According to r²SCAN, monoclinic protactinium titanium oxide Pa2TiO6 in C2/c has a mean discharge potential against lithium with a lower cut-off of 0.05 V of 0.23 V, a specific capacity for lithium down to 0.05 V of 501 mAh/g and a volume expansion on discharge to 0.05 V vs. Li metal of 78 %.

According to r2SCAN+rVV10, rhombohedral scandium uranium sulfide Sc3US4 in R-3m has a mean discharge potential against lithium with a lower cut-off of 0.05 V of 0.21 V, a specific capacity for lithium down to 0.05 V of 428 mAh/g and a volume expansion on discharge to 0.05 V vs. Li metal of 87 %.